Calculated properties

## tetragonal TiCuAl<sub>2</sub> (P4/mmm)
LDA+SOC results
density of states within about 0.2 eV of the Fermi energy: 0.467 states/eV per atom

## tetragonal Ga<sub>3</sub>BP<sub>4</sub> (P-4m2), (001) biaxial strain, ε = +2.25%
LDA results
lowest zone-center optical phonon frequency (negative if imaginary): 87.32 cm⁻¹